Simulation summary

Formula; Space group; System; Functional; Remark; Result
zinc blende aluminum phosphide; -; Mo atom occupying an Al lattice site, q = +1, 2 unpaired spins, without phonon-carrier scattering; PBEsol (partly with r2SCAN force constants) + T-matrix and Boltzmann transport; "the same calculation in r2SCAN missed its lab check on dopants that give free carriers; the defect's scattering is probably a little low; leaves out scattering by the defect's spin or reorientation"; "κ_lat(300 K) at a defect concentration of 1×10¹⁷ cm⁻³ 82.4 W m-1 K-1; lattice component of the thermal conductivity at 300 K with 1 × 10¹⁸ defects per cm³ 80.2 W m-1 K-1; phonon contribution to the thermal conductivity at 300 K with 1 × 10¹⁹ defects per cm³ 67.9 W m-1 K-1; κL at 300 K with 1 × 10²⁰ defects/cm³ 39.7 W m-1 K-1; lattice thermal conductivity at 300 K for a defect concentration of 1 × 10²¹ cm⁻³ 15.0 W m-1 K-1"
hexagonal boron nitride; -; Au atom occupying a B lattice site; DD-RSH-CAM; -; "E_ZPL (hole capture, initial charge -1) 3.67 eV; relaxation energy for hole capture in charge state -1 0.41 eV; average phonon energy ⟨ħω⟩ for hole trapping at a defect of charge -1 133 meV; ΔEb (classical, nonradiative hole capture, q = -1) 6.41 eV; PL peak position for radiative hole capture by the -1 charge state 3.26 eV; free-to-bound emission linewidth at 300 K (hole capture in charge state -1) 0.56 eV"
gaseous SbEt2; -; name: diethylantimony; binary-encounter-Bethe (BEB) theory on Hartree-Fock orbitals with an ωB97M-V threshold; not checked against measurements; "total ionisation cross section σ_ion for 8 eV electrons 0.139 Å²; total ionisation cross section σ_ion for 10 eV electrons 0.812 Å²; total ionisation cross section σ_ion for 12 eV electrons 1.84 Å²; total ionisation cross section σ_ion for 15 eV electrons 3.53 Å²; total ionisation cross section σ_ion for 20 eV electrons 7.16 Å²; total ionisation cross section σ_ion for 30 eV electrons 12.1 Å²"
bare C54-TiSi2(001); -; "surface Si atom (bonded to 2 Si and 3 Ti, and to 2 Si of the adsorbate; 0.1 Å below the adsorbate-free surface's top heavy atom) beside reacted Si2Cl6 (split into Cl2Si2 (on Si and Ti), 3 × Cl (on Ti) and Cl (on Si and Ti)), coverage 0.64 per nm²"; PBEsol ΔSCF on r2SCAN+rVV10 geometries; "its lab check passed, but had no case like this; the thin slab distorts; the surface is metastable, as it has a lower form; other products may be lower"; "silicon 2p3/2 electron binding energy below the Fermi level after calibration against a single experimental peak 99.52 eV; Si 2p3/2 core-level shift with respect to the substrate line 0.36 eV"
silicon (Si); -; complex formed by a F interstitial and substitutional Sn, charge 0, spin 1/2, about Cs symmetry, nucleus: Si with 4 Si at 2.33 to 2.37 Å, 3.22 Å from the atom with the most spin, mean of 2 alike; HSE06; "this charge is never the stable one; probably depends on the cell's size"; "Voronoi spin population of the atom 0.022 electrons; s-projected spin magnetization within the atom's PAW sphere 0.003 electrons; site-projected net spin of p character (PAW sphere) -0.002 electrons; d-orbital spin population in the atom's PAW sphere 0.003 electrons"
Cu2O; Pn-3m; Bi on Cu's site; r2SCAN with HSE06 band edges; -; "most positive stable charge 2 e; lowest value of q among the stable charge states -1 e"
neutral P atom interacting with a neutral S atom in vacuum; -; lowest state found, positive when the dipole vector (− to +) points toward S; scalar-relativistic r2SCAN; -; "μ(R = 0.125 Å) -0.41 D; μ(R = 0.15 Å) -0.60 D; μ(R = 0.2 Å) -0.36 D; μ(R = 0.25 Å) 0.49 D; μ(R = 0.3 Å) 0.27 D; μ(R = 0.35 Å) 0.20 D"
pristine Ru(0001); -; "reaction [C5H5N]* + Ru(dmbd)(CO)3 → [C5H5N]Ru(dmbd)(CO)2* + CO (Ru(dmbd)(CO)3 = tricarbonyl(2,3-dimethylbutadiene)ruthenium) at a full inhibitor layer of pyridine (bound by pyridine → pyridine*; 2.5 per nm²), 1.57 nm² supercell"; rev-vdW-DF2//r2SCAN+rVV10; not checked against measurements; "ΔEr for forming the adsorbed products from the non-interacting reactants 0.76 eV; reaction energy to the fully separated products, referenced to the separated reactants 0.97 eV"
pristine W(110); -; "reaction AlMe3 → AlMe2* + Me* (AlMe3 = trimethylaluminium) at a full inhibitor layer of (dimethylamino)trimethylsilane (bound by SiMe3(NMe2) → SiC5H14N* + ½ H2; 2.0 per nm²), in-plane cell area 1.48 nm², pressure of the gas 10 Pa"; transition-state theory on rev-vdW-DF2//r2SCAN+rVV10; "not checked against measurements; with estimated vibrations"; log10 of the forward rate per site in s⁻¹ at 250 °C, ignoring the reverse reaction 4.4
MoI adsorbed on Mo(110) precovered with 8.0 O per nm²; -; 1.12 nm² cell; optB88-vdW//rev-vdW-DF2; "the same calculation in rev-vdW-DF2 missed its lab check on clean surfaces; the layer rearranges into a higher form than its reference, and a lower one may exist"; energy of formation from Mo(s), HI(g) and H2(g) -0.54 eV
amorphous In-Zn oxide (In:Zn = 1:3); -; O atom (bonded to 1 In and 3 Zn at 1.92 to 2.24 Å), defect-free, quenched sample 3; HSE06 on r2SCAN geometries; "such values missed their lab check; a learned potential made the glass"; NQCC C_Q for ¹⁷O 2.69 MHz
amorphous WO3 with an OH density of 4.1 nm⁻², as a model of native W oxide; -; reaction HfCp2Me2 → Hf(C5H5)2Me* + Me* (HfCp2Me2 = bis(cyclopentadienyl)dimethylhafnium), in-plane cell area 1.46 nm², pressure of the gas 10 Pa; transition-state theory on r2SCAN+rVV10; "this method missed its lab check on sticking probabilities; one patch of a glass that a learned potential made; the product can fall back, so it assumes a further step that takes 1 s; with estimated vibrations"; "common logarithm of the net per-site reaction rate in s⁻¹ at 150 °C, competition from other reactions ignored 1.7; common logarithm of the net per-site reaction rate in s⁻¹ at 250 °C, competition from other reactions ignored 0.4; common logarithm of the net per-site reaction rate in s⁻¹ at 350 °C, competition from other reactions ignored -2.0; common logarithm of the net per-site reaction rate in s⁻¹ at 450 °C, competition from other reactions ignored -3.8"